Simulation summary

We ran PBEsol+SOC on Au3Pb (Pm-3m) and found that its density of states N(E) averaged over approximately E_F ± 0.2 eV is 0.342 states/eV per atom and its Fermi velocity averaged over the Fermi surface is 7.980 10⁵ m/s.
We ran DFT-PBEsol on rock-salt CaSe (Fm-3m) and found that its volume per atom is 25.2 Å³ per atom.
When cubic boron nitride ((110) in-plane biaxial strain of +1%) is calculated with DFT-PBE, the hole effective mass m_h* harmonically averaged over directions is 0.522 m0.
When intermetallic RuAgPt2 (#156) is calculated with DFT-r2SCAN, the bulk resistivity × MFP, directional mean is 7.756 10⁻¹⁶ Ω m², the ρλ figure of merit for basal-plane transport is 6.501 10⁻¹⁶ Ω m², the c-axis resistivity–mean free path product is 12.63 10⁻¹⁶ Ω m², the Poisson's ratio (Hill) is 0.362, the polycrystalline longitudinal elastic wave velocity v_l is 4.352 km s⁻¹ and the polycrystalline shear wave velocity is 2.022 km s⁻¹.
When c-boron monoarsenide (+3.6% [111] uniaxial strain, lateral dimensions fixed) is calculated with DFT-PBEsol, the mean nearest-neighbour (NN) spacing is 2.082 angstrom, the distance from boron to the closest atom in its first coordination shell is 2.082 angstrom and the largest B–ligand distance in the first coordination shell is 2.129 angstrom.
When delafossite ScCuO2 (R-3m) (at 5 GPa) is calculated with DFT-PBEsol, the lattice constant a is 3.160 angstrom, the unit-cell parameter c is 16.92 angstrom, the mass per unit volume is 4.783 g/cm³, the mean nearest-neighbour (NN) spacing is 1.875 angstrom, the distance from copper to the closest atom in its first coordination shell is 1.804 angstrom and the largest Cu–ligand distance in the first coordination shell is 1.804 angstrom. In experiments on ScCuO2 (delafossite, R-3m) at ambient pressure, a = 3.22, c = 17.099 Å.
We ran DFT-r2SCAN on NbMoN2 (niobium molybdenum nitride) (#44) and found that its K_0 is 349 GPa.
We ran DFT-PBE on intermetallic Ru2CuAl (#225) (remark: doubtful: it includes the strain energy of another functional's geometry) and found that its formation enthalpy is -0.06 eV atom⁻¹.
We ran DFT-r2SCAN on ZrTi2TaN4 (zirconium titanium tantalum nitride) (#99) and found that its lowest zone-center optical phonon frequency (negative if imaginary) is 125.2 cm⁻¹.
We ran DFT-PBEsol on Al4AsSb3 (#115) (remark: doubtful) and found that its low-frequency dielectric constant is 13.4.
When molybdenum monophosphide (#187) (+0.8% uniaxial deformation along [0001]) is calculated with DFT-PBEsol, the mean strain normal to the load axis is -0.261 %.
We ran DFT-r2SCAN on YScIn2N4 (yttrium scandium indium nitride) (#99) and found that its effective mass of electrons is 0.34 m0.
When NaInO2 (R-3m) is calculated with DFT-PBEsol (remark: without LO-TO splitting), the highest phonon wavenumber at q = 0 (without LO–TO splitting) is 534 cm⁻¹.
We ran DFT-PBE on zinc-blende cadmium monosulfide (under biaxial strain of -3.6% in the (001) plane, other dimensions fixed) and found that its effective mass of electrons is 0.13 m0. When unstrained CdS (wurtzite, zincblende) is measured, the electron mass is 0.21 m_e (300 K).
We ran DFT-PBEsol on HAlO2 (Pmn21) (-1.5% biaxial strain in the (001) plane) (remark: doubtful) and found that its hole effective mass m_h* harmonically averaged over directions is 1.145 m0.
We ran DFT-PBEsol on L12 ScPd3 (#221) and found that its density of states N(E) averaged over approximately E_F ± 0.2 eV is 0.706 states/eV per atom, its Fermi velocity averaged over the Fermi surface is 3.619 10⁵ m/s, its Hill-averaged shear modulus G_H is 71.27 GPa, its E_VRH is 187.4 GPa, its elastic constant C11 is 228.8 GPa and its elastic constant C12 is 138.7 GPa.